Simulation summary

BaTa₂O₆ (Cmcm), temperature: 1200 by PET-MAD corrected by r²SCAN, by classical dynamics at 300 K -> coefficient of linear thermal expansion (CLTE) at 300 K from MD simulations using a DFT-corrected machine-learning potential 9.2 10⁻⁶/K
CaTa₂O₆ (Pmc2₁), gap: HSE06, wavelength: 589, thickness: 500 by r²SCAN -> computed Kane energy parameter of the lowest vertical band-to-band transition 0.00 eV
TiSnO₃ (C2/m) by GGA-PBE -> average volume per atom 18.8 Å³/atom
Zr4AsTe3 (P-6m2) by r²SCAN -> shear modulus G 68 GPa, modulus of elasticity 167 GPa